First-principles data

| crystal | space group | system | theory | remark | result |
|---|---|---|---|---|---|
| hydrogen-passivated germanium (001) surface with 2×1 periodicity | - | reaction AsH3(g) + H* → AsH2* + H2(g) (exchange with a surface group; the two bonds swap partners) at a surface Sn atom next to Ge, lateral cell area of 2.56 nm² | transition-state theory on ωB97M-V//r2SCAN+rVV10 with a CCSD(T) cluster correction | not checked against measurements | log10(rate/s⁻¹) per free site from the gas at 1 Torr, 300 °C -11.8; log10(rate/s⁻¹) per free site from the gas at 1 Torr, 400 °C -9.6; log10(rate/s⁻¹) per free site from the gas at 1 Torr, 500 °C -7.9; log10 of the surface reaction rate constant in s⁻¹, starting from the adsorbed state, at 300 °C -4.0; log10 of the surface reaction rate constant in s⁻¹, starting from the adsorbed state, at 400 °C -1.6; log10 of the surface reaction rate constant in s⁻¹, starting from the adsorbed state, at 500 °C 0.2 |
| non-crystalline In–Ga–Zn oxide with [In]:[Ga]:[Zn] = 1:1:4 | - | Zn atom (bonded to 4 O at 1.96 to 2.10 Å), pristine, quenched model 6 | HSE06 on r2SCAN geometries | such values missed their lab check; a learned potential made the glass | ⁶⁷Zn C_Q 17.9 MHz |
| cubic hafnium carbide HfC | Fm$\bar{3}$m | F hopping between interstitial positions, ground state F on a C site with the C atom pushed out, 1 bar F$_2$, dilute limit, no compound formation | r2SCAN+rVV10 + harmonic transition-state theory on rescaled r2SCAN geometries and vibrations | not checked against measurements; reaching this path from the most stable site may cost more | base-10 logarithm of the permeability in atoms per meter per second at 100 °C -20.8; base-10 logarithm of the permeability in atoms per meter per second at 400 °C -3.4; base-10 logarithm of the permeability in atoms per meter per second at 800 °C 4.7 |
| the reaction Co(acac)2(g) + Si2H6(g) → CoSi2(s) + 6/5 CH2CCCCH2(g) + 4 CO(g) + 38/5 H2(g) | - | acac: acetylacetonate | ωB97M-V with measured sublimation enthalpies and rev-vdW-DF2's formation energy of the solid | this method missed its lab check | change in enthalpy on reaction, ΔH, at 298 K 7.27 eV |
| free-standing ($\bar{1}$11) slab of monoclinic (P21/c) ZrO$_2$ with 6 cation layers | - | with 2 H2O taken up on each face, doped with 1 Al for Zr and 1 interstitial H per 44 Å² cell, dopants in the second cation layer | r2SCAN on r2SCAN+rVV10 geometries | not checked against measurements; sensitive to the arrangement of H | dopant-induced shift in the vacuum-level step ΔE$_{vac}$ (dopant side minus far side) -0.11 eV |
| Ru(0001) surface with a 1/4 ML p(2×2) oxygen adlayer in hcp hollow sites | - | F atom (bonded to C) of intact adsorbed CF2, at a coverage of 0.99/nm² | RPBE ΔSCF on r2SCAN+rVV10 geometries | not checked against measurements; at best metastable, as a reacted form is lower | F 1s binding energy shift relative to F bonded to C in gas-phase CF$_2$ (work function of the adsorbate-free surface added) -4.44 eV |
| amorphous In-Ga oxide (In:Ga = 3:1) | - | O atom (bonded to 4 In at 2.06 to 2.26 Å), defect-free, quenched sample 7 | HSE06 on r2SCAN geometries | such values missed their lab check; a learned potential made the glass | C_Q (e²qQ/h) of ¹⁷O 2.52 MHz |
| corundum (Al$_2$O$_3$) | - | Y-La pair (Y$_{\mathrm{Al}}$–La$_{\mathrm{Al}}$), charge -1, spin 1/2, about C1 symmetry, nucleus: Al with 6 O at 1.80 to 1.99 Å, 4.72 Å from the atom with the most spin | PBEsol on HSE06 geometries | - | aluminum-27 nuclear quadrupole coupling eQV_zz/h -5.31 MHz; net unpaired spin inside the atomic Voronoi polyhedron 0.010 electrons |
| molybdenite (MoS$_2$) | P6$_3$/mmc | H-Ta pair (H$_{\mathrm{i}}$–Ta$_{\mathrm{Mo}}$), 2H polytype, at the measured lattice, charge 0, atom: Ta with 1 H at 1.92 Å and 6 S at 2.42 to 2.47 Å, part of the defect | r2SCAN ΔSCF | such values missed their lab check, which had only other elements; the frozen core may make Ta's shifts 10 to 20% too large | Ta 4f binding energy minus that of tantalum substituting for molybdenum in charge state -1 0.70 eV; initial-state contribution to the Ta 4f core-level shift relative to substitutional Ta on the Mo site in charge state -1 0.66 eV; Ta 4f XPS shift due to final-state effects (referenced to tantalum substituting for molybdenum in the -1 charge state) 0.04 eV |
| gaseous PtCl3 | - | name: platinum trichloride | binary-encounter-Bethe (BEB) theory on G0W0 levels//ωB97X-D3(BJ) | not checked against measurements | total ionisation cross section σ$_{ion}$ for 12 eV electrons 0.376 Å²; total ionisation cross section σ$_{ion}$ for 15 eV electrons 2.40 Å²; total ionisation cross section σ$_{ion}$ for 20 eV electrons 6.36 Å²; total ionisation cross section σ$_{ion}$ for 30 eV electrons 11.5 Å²; total ionisation cross section σ$_{ion}$ for 50 eV electrons 15.5 Å²; total ionisation cross section σ$_{ion}$ for 70 eV electrons 16.2 Å² |
| regular C-C bond with added H and OH near the interface of SiO2 on the polar faces of 4H-SiC (model 4) | - | 1.1 Å inside 4H-SiC from interface 1, SiO$_2$/4H-SiC on the (0001) Si face | TASK | one site in one model; a lower structure may be missing; the passivant doesn't stay bonded at the defect; the defect moves or rebonds away from this site; its depth differs with its charge; the same calculation in HSE06 missed its lab check | (0/-1) charge transition level above the VBM of 4H-SiC 1.28 eV; (-1/-2) charge transition level above the VBM of 4H-SiC 2.40 eV |
| CHCHCCH(O)CH$_2$CH$_2$CC adsorbed on the Rh(100) surface | - | - | RPBE//rev-vdW-DF2 | the same calculation in rev-vdW-DF2 missed its lab check | formation energy relative to CH$_4$(g), H$_2$O(g) and H$_2$(g) 10.07 eV |
| 4H-SiC | P6$_3$mc | Pt in an interstitial position (Pt$_{\mathrm{i}}$), 4H polytype, charge +1, spin 1/2, about C1 symmetry, nucleus: Si with 3 C at 1.79 to 2.03 Å and 1 Pt at 2.14 Å, 2.95 Å from the atom with the most spin | HSE | - | net unpaired spin inside the atomic Voronoi polyhedron 0.009 electrons; local s-channel spin population (PAW-sphere projection) 0.004 electrons; l = 1 component of the spin population in the atom's PAW sphere 0.003 electrons |
| amorphous In-Zn-O with In:Zn = 1:2 | - | O atom (bonded to 1 In and 3 Zn; 2.25 Å from the defect) at interstitial H (charge +1; as a hydroxyl; nearest metals Zn at 2.5 Å, Zn at 2.6 Å, Zn at 2.6 Å, Zn at 2.7 Å and Zn at 2.9 Å) | r²SCAN | not checked against measurements; a learned potential made the glass; without the cell's charged background, about 0.2 eV higher per unit of positive charge; with the core hole its sign may differ | O 1s XPS binding energy shift (initial-state approximation) referenced to the mean of all O sites in the defect-free film 0.17 eV; initial-state chemical shift of the O 1s XPS binding energy from the same atom's defect-free value 0.10 eV |
| monoclinic ZrO2 | P21/c | Cl on O's site next to Nb on Zr's site, charge +1, spin 1/2, on the O site with 3 Zr at a mean 2.09 Å, about C1 symmetry, nucleus: Cl with 1 Nb at 2.37 Å, 2 Zr at 2.45 to 2.62 Å and 3 O at 2.63 to 2.70 Å, part of the defect, 2.37 Å from the atom with the most spin | PBEsol on HSE06 geometries | the isotropic part lacks core polarization; in a test radical the isotropic part was over 25% off the all-electron value | isotropic part of the ³⁵Cl hyperfine interaction -4.42 MHz; axial part b of the chlorine-35 hyperfine interaction (where A∥ = a + 2b) 1.60 MHz |
| H-passivated Si(110) (one H per top Si atom) in which 2.4 H/nm² have been swapped for I | - | A = 1.25 nm² per surface cell | r2SCAN+rVV10 | - | Bader charge state (average net charge) of newly added I attached to 1 Si -0.53 e; average I-Si distance for added I with 1 bonded Si neighbors 2.485 angstrom |